First-principles data

Formula & Space group & System & Functional & Remark & ⁹³Nb quadrupole coupling constant e²Qq/h [MHz] \\
\hline
monoclinic HfO2 & P21/c & La on Hf's site next to Nb on Hf's site, charge -1, spin 1/2, about C1 symmetry, nucleus: Nb with 7 O at 1.97 to 2.27 Å, part of the defect and with the most spin & r2SCAN on HSE06 geometries & not checked against measurements & -107 \\
baddeleyite (ZrO$_2$) & - & defect pair of substitutional Nb on the Zr site and an O self-interstitial (Nb$_{Zr}$–O$_{i}$), charge 0, spin 1/2, about C1 symmetry, nucleus: Nb with 7 O at 1.92 to 2.39 Å, part of the defect, 3.72 Å from the atom with the most spin & PBEsol on HSE06 geometries & not checked against measurements; this charge is never the stable one & -78.4 \\